Computed values

We ran r²SCAN+rVV10 on La2Pd2O7(110) surface in #227 (remark: may be polar) and found that its surface energy is 1.5 J/m².
We ran the study of a defect (r²SCAN, against HSE06's band edges) on selenium at an interstitial site in boron carbide (B4C) in #8 and found that its defect's formation energy in mid-gap, under the growth that favours it is 10.82 eV and its interstitial's formation energy in mid-gap, from its element is 10.49 eV.
When a (131)-oriented surface of sodium iridate (Na2IrO3) in #12 is calculated with DFT-r2SCAN, the surface energy is 0.9 J/m².
We ran G0W0@r²SCAN on ZrSnO4 in #13 and found that its computed band gap by G0W0 is 5.71 eV.
When CaSc16Al47 in #139 is calculated with DFT-r2SCAN, the bulk modulus is 90 GPa.
We ran DFT-r2SCAN on Mg16Co15Ge16As in I-42m and found that its largest atomic moment is 1.13 μB, its magnetisation is 0.00 T and its size of the spin polarisation at Fermi level is 0.00 %.
When Tl5Hg2I4Br5(001) surface in #140 is calculated with band alignment in G0W0 (on r²SCAN's bands), the ionisation energy by G0W0 is 6.80 eV and the electron affinity by G0W0 at the most stable face is 3.29 eV.
We ran r²SCAN+rVV10 on ordered Mg0.25Cd0.25Zn0.5Te in #82 and found that its energy of formation is -0.6 eV per atom.
We ran r²SCAN+rVV10 on cobalt(II) telluride (CoTe) in #194 and found that its density is 8.45 g/cm³, its cohesive energy is 3.81 eV/atom and its states at Fermi level is 0.307 per eV per atom. Measurements on CoTe (P63/mmc) find a density of 8.77 g/cm³ (B8).
We ran DFT-r2SCAN on Ca3Ni2Ge3(010) surface in #63 (nonmagnetic calculation) and found that its work function is 2.5 eV.
When Na8Tl7Ni8SbF48 in P3 is calculated with DFT-HSE06, the computed band gap is 3.0 eV.
We ran DFT-r2SCAN on AcMg3Zn2 in #191 and found that its bulk modulus is 48 GPa.
When TlIn2I3 in #11 is calculated with DFT-HSE06, the computed least direct gap is 2.03 eV.
We ran DFT-r2SCAN on CaIn2GeN4 in #121 and found that its energy of formation is -0.4 eV per atom.
We ran DFT-r2SCAN on Pd6SnSb(101) surface in #123 and found that its work function is 4.6 eV.
We ran DFT-r2SCAN on a neutral oxygen vacancy in NiTi2O5 in #63 (O-rich) and found that its defect formation energy is 4.9 eV.